First-principles data

Formula & Symmetry & Case & Method & Remark & ΔH$_{f}$ [eV/atom] \\
\hline
ZrScZn4 & P63mc & - & LDA & doubtful: it includes the strain energy of another functional's geometry & -0.32 \\
Mg$_{2}$LuTaO$_{6}$ & R3, rhombohedral & - & PBEsol & - & -3.09 \\
Ca3Mg6Sb2PAs3 & P31m & - & HSE06 & - & -0.98 \\
Ta$_{2}$Ir$_{5}$Rh & Amm2, orthorhombic & - & HSE06 & doubtful: it includes the strain energy of another functional's geometry & -0.84 \\
WSeTe & C2/m & C2/m order with 65% unlike pairs & rev-vdW-DF2 & - & -0.29 \\
MgIr$_{2}$Sn$_{2}$ & P$\bar{3}$m1, trigonal & - & OFR2 & - & -0.34 \\
ordered CuGa$_{0.5}$Al$_{0.5}$OSe & C2, monoclinic & - & mBEEF & doubtful: it includes the strain energy of another functional's geometry & -1.06 \\
YFeIrSi$_{2}$ & I$\bar{4}$m2, tetragonal & - & MACE-MPA-0 (machine-learned potential) & - & -0.90 \\
Ba$_{3}$PbO$_{5}$ & P$\bar{4}$3m, cubic & - & r2SCAN & - & -2.25 \\
CoNi5 & P-62m & - & PBEsol & - & 0.01 \\
LiVOsSn & F$\bar{4}$3m, cubic & - & r2SCAN & - & -0.23 \\
ordered NbRuGe$_{0.5}$Si$_{0.5}$ & Pmc2$_{1}$, orthorhombic & - & OFR2 & doubtful: it includes the strain energy of another functional's geometry & -0.54 \\
LaNi$_{2}$Ga & P6$_{3}$/mmc, hexagonal & - & SevenNet-l3i5 (machine-learned potential) & - & -0.53 \\
Ho$_{2}$CN$_{2}$O$_{2}$ & P$\bar{3}$m1, trigonal & - & r2SCAN & - & -2.43 \\
KNa2VSe4 & I-42m & - & LDA & doubtful: it includes the strain energy of another functional's geometry & -0.87 \\
Sc2SeO5 & Aem2 & - & MACE-MPA-0+D3(BJ) (machine-learned potential) & - & -2.70 \\
Fe$_{3}$Zn & Fm$\bar{3}$m, cubic & - & RPA@PBEsol & doubtful: it includes the strain energy of another functional's geometry & 0.02 \\
BiTlF6 & R-3 & - & HSE06 & doubtful: it includes the strain energy of another functional's geometry & -2.14 \\
Pb$_{3}$Zn$_{2}$SeTe$_{4}$ & R3m, rhombohedral & - & vdW-DF2 & doubtful: it includes the strain energy of another functional's geometry & -0.23 \\
ordered ReSSe$_{0.5}$Te$_{0.5}$ & Pm, monoclinic & - & PET-OMAD-S (machine-learned potential) & doubtful: it includes the strain energy of another functional's geometry & -0.25 \\
Ni$_{2}$CoAl$_{4}$ & R$\bar{3}$m, rhombohedral & - & SOGGA & doubtful: it includes the strain energy of another functional's geometry & -0.17 \\
Sr$_{2}$CaNAs & Imma, orthorhombic & - & SevenNet-0+D3(BJ) (machine-learned potential) & - & -1.07 \\
Hf7AlC2N2 & Pmm2 & - & PBEsol & - & -0.90 \\
PtAgSn6 & R-3 & - & PET-OMAD-S (machine-learned potential) & - & -0.10 \\